DFT results

1. Na2SrGdF8 (I-4m2): DFT (r2SCAN) calculated electronic band gap 0.00 eV
2. Ca2AlSi3 (Imm2): DFT (r2SCAN) Al 3p orbital occupancy per atom 2.6, centroid of the occupied Al 3p PDOS (E_F = 0) -3.30 eV, Si 3p orbital occupancy per atom 3.4, centroid of the occupied Si 3p PDOS (E_F = 0) -3.43 eV
3. Na3H5Se4O16 (P-1): DFT (r2SCAN) shear modulus 15.4 GPa, E 38.2 GPa, Poisson ratio 0.24, calculated density 3.07 g/cm^3, bulk modulus B 23.5 GPa, universal anisotropy index (5G_V/G_R + K_V/K_R − 6) 0.42
4. CoNi2As4 (C2/m): DFT (r2SCAN) As 4p orbital occupancy per atom 3.5, centroid of the occupied As 4p PDOS (E_F = 0) -4.01 eV
5. KPbVCl6 (P312): r2SCAN+U+rVV10 K 3p orbital occupancy per atom 6.0, centroid of the occupied K 3p PDOS (E_VBM = 0) -12.33 eV, Pb 6s orbital occupancy per atom 2.0, centroid of the occupied Pb 6s PDOS (E_VBM = 0) -6.38 eV, Pb 6p orbital occupancy per atom 1.2, V 3d orbital occupancy per atom 3.4
6. Ti2Se3S (Pm): r2SCAN+rVV10 Ti 3d orbital occupancy per atom 2.7, centroid of the occupied Ti 3d PDOS (E_F = 0) -3.12 eV, Se 4p orbital occupancy per atom 4.5, centroid of the occupied Se 4p PDOS (E_F = 0) -2.95 eV, S 3p orbital occupancy per atom 4.6, centroid of the occupied S 3p PDOS (E_F = 0) -3.47 eV
7. MgCrF6 (R-3): r2SCAN+U absolute value of the nuclear quadrupole coupling constant of chromium 38.2 MHz, highest ν_NQR(Cr) 19.1 MHz, electric field gradient V_zz at F 11.2 ×10²¹ V/m², asymmetry parameter η of the F EFG tensor 0.23
8. Er5Pt2Bi (I4/mcm): DFT (r2SCAN) formation enthalpy -1.06 eV/atom
9. LaPdAuSn2 (P2_1/m): DFT (r2SCAN) La 5d PDOS at E_F (states/eV/La atom) 0.70, La 4f PDOS at E_F (states/eV/La atom) 0.10, Pd 4d PDOS at E_F (states/eV/Pd atom) 0.27, Au 5d PDOS at E_F (states/eV/Au atom) 0.085, Sn 5s PDOS at E_F (states/eV/Sn atom) 0.058, Sn 5p PDOS at E_F (states/eV/Sn atom) 0.37
10. C32H28CaO14PbS4 (C2/m): r2SCAN+rVV10 hole density-of-states effective mass 9.6 m0, effective density of states in the valence band at room temperature 7.5e+20 per cm³, energy offset between the first and second valence bands 0.59 eV
11. KCaCrO4 (P2_1/m): r2SCAN+U formation enthalpy -2.39 eV/atom
12. Ba4BiSn3O12 (Im-3m): DFT (r2SCAN) electric field gradient V_zz at Ba 3.22 ×10²¹ V/m², asymmetry parameter η of the Ba EFG tensor 0.00, absolute value of the nuclear quadrupole coupling constant of barium 18.4 MHz, highest ν_NQR(Ba) 9.18 MHz, electric field gradient V_zz at Bi 0.00 ×10²¹ V/m², electric field gradient V_zz at Sn -4.71 ×10²¹ V/m²
13. K3V2MoO8 (P-3m1): r2SCAN+U V/N 15.1 A^3/atom
14. La8Bi5Se (I-4): r2SCAN+rVV10 average atomic basin volume of lanthanum from Bader analysis 26.5 Å3, average atomic basin volume of bismuth from Bader analysis 42.9 Å3, average atomic basin volume of selenium from Bader analysis 33.4 Å3
15. V12Al3Sn (Pmmm): DFT (r2SCAN) V 3d PDOS at E_F (states/eV/V atom) 1.18, Al 3p PDOS at E_F (states/eV/Al atom) 0.30, Sn 5s PDOS at E_F (states/eV/Sn atom) 0.021, Sn 5p PDOS at E_F (states/eV/Sn atom) 0.20
16. Ca2Mg3Zn4 (Cmce): DFT (r2SCAN) volume-normalized absorption cross section of a small nanosphere in water (400–700 nm) 20 μm²/μm³, volume-normalized absorption cross section of a small nanosphere in water (700–1350 nm) 3.3 μm²/μm³